DFT results

At the r2SCAN level, the (0001) face of tantalum digermanide (TaGe$_{2}$) [No. 180] (film 6.8 angstroms in thickness) shows a near-Fermi-level density of states (DOS, window half-width ≈ 0.2 eV) of 0.882 states/eV per atom.
At the vdW-DF level, a sheet of 1T-CrTe2 [P-3m1] (4 layers) shows a near-Fermi-level density of states (DOS, window half-width ≈ 0.2 eV) of 0.523 states/eV per atom, a spin polarization ratio near the Fermi energy of 44.74 % and a maximum site-projected spin moment of 2.757 Bohr magnetons.
At the PBE level, a (110)-oriented film of cadmium selenide (CdSe) (~9 Å thick, outermost Se replaced by Te) shows a mean distance to the closest neighbouring atom of 2.670 angstrom, a thickness t measured between outermost atomic centres of 7.519 angstrom and a distance from a substituted site to the nearest host atom in the film of 2.770 angstrom.
At the r2SCAN level, a neutral O vacancy defect (3-fold site) in o-hafnium oxide [No. 29] (24-atom host supercell) shows a calculated maximum bandgap in the neighbourhood of the Fermi energy of 2.877 eV and a calculated gap between the highest occupied and lowest unoccupied levels of 1.529 eV. In experiments on undoped HfO2 (phase not stated), the band gap is 5.6 eV.